{"compound": "Nd4Sb3", "space_group": "I-43d", "method": "r2SCAN+rVV10", "reflectance (450 nm) [%]": 38, "reflectance (550 nm) [%]": 34, "reflectance (633 nm) [%]": 37, "reflectance (650 nm) [%]": 38}
{"compound": "Zr6RhZn5", "space_group": "Immm", "method": "r²SCAN", "nearest neighbours (Zr–Rh) [Å]": 2.86, "nearest neighbours (Zr–Zn) [Å]": 2.86}
{"compound": "Zr4AgN2", "space_group": "Cmcm", "method": "r²SCAN", "reflectance (450 nm) [%]": 45, "reflectance (550 nm) [%]": 51, "reflectance (633 nm) [%]": 51, "reflectance (650 nm) [%]": 51}
{"compound": "Mg4Pd7Si6", "space_group": "Im-3m", "method": "r²SCAN", "elastic constant (C11) [GPa]": 218, "elastic constant (C12) [GPa]": 81.6, "elastic constant (C44) [GPa]": 74.9}
{"compound": "NiPt", "space_group": "Pmc2_1", "method": "r²SCAN", "mean Bader charge (Ni) [e]": 0.37, "mean Bader charge (Pt) [e]": -0.37}
{"compound": "MoF4", "space_group": "P1", "method": "r2SCAN+U+rVV10", "mean electron effective mass [m_e]": 11.00}
{"compound": "ScRuPtZn", "space_group": "Pmmm", "method": "r²SCAN", "states at the Fermi level per eV per atom of its element (Sc 3d)": 0.25, "states at the Fermi level per eV per atom of its element (Ru 4d)": 0.69, "states at the Fermi level per eV per atom of its element (Pt 5d)": 0.15, "states at the Fermi level per eV per atom of its element (Zn 3d)": 0.018}
{"compound": "ErFe6Ge6", "space_group": "P6/mmm", "method": "r²SCAN", "unscreened plasma energy of free electrons [eV]": 2.30, "least unscreened plasma energy over polarisations [eV]": 2.21, "lowest plasmon [eV]": 18.68, "sunlight absorbed by an opaque piece [%]": 46, "daylight through a 10 nm film [%]": 22, "width of hyperbolic range [eV]": 0.00}
{"compound": "NdRh3Si2", "space_group": "P6/mmm", "method": "r²SCAN", "reflectance (450 nm) [%]": 41, "reflectance (550 nm) [%]": 64, "reflectance (633 nm) [%]": 62, "reflectance (650 nm) [%]": 62}
{"compound": "TiTaFe2", "space_group": "Fm-3m", "method": "r²SCAN", "nearest neighbours (Ta–Fe) [Å]": 2.61, "nearest neighbours (Ti–Fe) [Å]": 2.61}
{"compound": "Ta2Nb2Mn", "space_group": "I4/mmm", "method": "r²SCAN", "interband ε2 (3 eV)": 21, "interband ε2 (5 eV)": 17}
{"compound": "Ba3(AsO4)2", "space_group": "R-3m", "method": "HSE06", "calculated least direct gap [eV]": 6.49, "calculated band gap with spin-orbit coupling [eV]": 6.27}
{"compound": "Cs3Pt2O4", "space_group": "Cmcm", "method": "r²SCAN", "calculated band gap [eV]": 0.29}
{"compound": "KNa2PrCl6", "space_group": "R3", "method": "r2SCAN+rVV10 shifted to the HSE06 gap", "refractive index at 589 nm (across c)": 1.66, "refractive index at 589 nm (along c)": 1.65}
{"compound": "YSc2Au4In", "space_group": "R-3m", "method": "r²SCAN", "calculated band gap with spin-orbit coupling [eV]": 0.00}
{"compound": "BaSr2RhO6", "space_group": "P2_1/c", "method": "r²SCAN", "mean Bader basin volume (Ba) [Å³]": 23.2, "mean Bader basin volume (Sr) [Å³]": 17.1, "mean Bader basin volume (Rh) [Å³]": 9.7, "mean Bader basin volume (O) [Å³]": 14.7}